Simulation summary

Cr₇MoN₈ (Cm), (001) in-plane biaxial strain of +1.5% by DFT-PBE (remark: doubtful) -> longest distance from Mo to its first shell of neighbours 2.161 Å, strain normal to the (001) plane -0.951 %
NbW₂MoS₈ (Pmm2), (010) in-plane biaxial strain of -2% by PBE+D3(BJ) -> longest distance from Mo to its first shell of neighbours 2.401 Å, strain normal to the (010) plane 0.584 %
TaW₄Mo₃ (Cmmm), uniaxially strained by -1% along [010] by DFT-r2SCAN -> longest distance from Mo to its first shell of neighbours 2.804 Å, mean transverse strain 0.302 %
SnMoS₄ (P2₁/m), (001) in-plane biaxial strain of -0.5% by PBE+D3(BJ) -> longest distance from Mo to its first shell of neighbours 2.912 Å, strain normal to the (001) plane 0.400 %
Mo2C (Pbcn), +3% uniaxial strain along [100] by DFT-PBE -> longest distance from Mo to its first shell of neighbours 2.126 Å, mean transverse strain -0.972 %
TaNbMo₄P₆ (Cm), (100) in-plane biaxial strain of -3% by DFT-r2SCAN -> longest distance from Mo to its first shell of neighbours 2.461 Å, strain normal to the (100) plane 2.901 %
TiMoSi2 (Pmm2), -0.75% biaxial strain in the (001) plane by DFT-r2SCAN -> longest distance from Mo to its first shell of neighbours 3.093 Å, strain normal to the (001) plane 0.954 %
Ta₂Nb₂Mo₂C₃ (C2/m), (001) in-plane biaxial strain of +3% by DFT-PBEsol -> longest distance from Mo to its first shell of neighbours 2.163 Å, strain normal to the (001) plane -1.489 %
TaWMo (Fmm2), uniaxially strained by +1.5% along [100] by DFT-PBE -> longest distance from Mo to its first shell of neighbours 2.806 Å, mean transverse strain -0.423 %
ordered W₀.₂₅Mo₀.₇₅Te₂ (Pm), (001) in-plane biaxial strain of +1.5% by PBE+D3(BJ) -> longest distance from Mo to its first shell of neighbours 2.925 Å, strain normal to the (001) plane -1.446 %
Nb₂WMo₂ (C2/m), uniaxially strained by +1.2% along [010] by DFT-PBEsol -> longest distance from Mo to its first shell of neighbours 3.234 Å, mean transverse strain -0.397 %
HfMo₃N₄ (C2/m), uniaxially strained by +1.2% along [100] by DFT-PBE -> longest distance from Mo to its first shell of neighbours 2.246 Å, mean transverse strain -0.321 %
HfMoPt₈ (P1̄), uniaxially strained by -1.2% along [001] by DFT-PBEsol -> longest distance from Mo to its first shell of neighbours 2.807 Å, mean transverse strain 0.405 %
TaWMo₂Se₈ (Cm), uniaxially strained by +1.5% along [001] by PBE+D3(BJ) -> longest distance from Mo to its first shell of neighbours 2.556 Å, mean transverse strain -0.261 %
NbMo₃S₇Se (Pm), (001) in-plane biaxial strain of +1.5% by r2SCAN+D3(BJ) -> longest distance from Mo to its first shell of neighbours 2.543 Å, strain normal to the (001) plane -0.494 %
Zr₃NbMo₂N₆ (Cm), (010) in-plane biaxial strain of +1% by DFT-r2SCAN -> longest distance from Mo to its first shell of neighbours 2.396 Å, strain normal to the (010) plane -0.570 %
HfMoTiN₃ (Imm2) by DFT-PBE -> longest distance from Mo to its first shell of neighbours 2.325 Å
Ti₃MoCo₂ (Fmm2) by DFT-PBE -> longest distance from Mo to its first shell of neighbours 3.204 Å
Mo₄S₆SeTe (Pm), at p = 8 GPa by PBE+D3(BJ) -> longest distance from Mo to its first shell of neighbours 2.668 Å, change in volume -9.636 %
Mo3ReS8 (Imm2), -1.2% uniaxial strain along [100] by PBE+D3(BJ) -> longest distance from Mo to its first shell of neighbours 2.443 Å, mean transverse strain 0.262 %
V2TaMoO8 (Cmmm), -2.25% uniaxial strain along [100] by DFT-PBE -> longest distance from Mo to its first shell of neighbours 2.036 Å, mean transverse strain 0.635 %
ordered W₀.₅Mo₀.₅O₃ (Cmm2), at p = 3 GPa by DFT-PBE -> longest distance from Mo to its first shell of neighbours 1.793 Å, change in volume -2.200 %
ordered W₀.₅Mo₀.₅ (Cmme), (100) in-plane biaxial strain of +2% by DFT-r2SCAN -> longest distance from Mo to its first shell of neighbours 2.766 Å, strain normal to the (100) plane -1.400 %
ZrMoO₄ (P2₁), uniaxially strained by +4.5% along [001] by DFT-PBEsol -> longest distance from Mo to its first shell of neighbours 2.167 Å, mean transverse strain -1.559 %